Simulation summary

Ag3 supported on trimethylsilylated α-cristobalite SiO2(101) with OSiMe3 and OH surface densities of 2.4 and 2.4 nm⁻², respectively, lowest-energy structure found, unreacted with the surface by DFT-PBEsol (remark: the same calculation in r2SCAN+rVV10 missed its lab check; may include a change of the surface itself; an atom lies within the surface) => energy per atom relative to the bulk metal 1.80 eV, binding energy per atom against free atoms (positive if bound) 1.29 eV